Calculated properties

According to MACE-MPA-0 (machine-learned potential), Au3Sn (space group Pmmn) has a formation energy of -0.1 eV/atom.

According to r²SCAN+rVV10, ZrHf2PtS8 (space group P3m1) has a calculated band gap of 0.9 eV.

At the rev-vdW-DF2 level, HfTi2S6 (space group C2/m) (on the lattice of HfZr2S6) (remark: doubtful) shows a mean electron effective mass of 1.07 m_e.

At the DFT-r2SCAN level, BaPrAlO4 (space group Fmm2) (remark: doubtful: the cell isn't fully relaxed) shows a net magnetic moment of 0.3 μB/atom.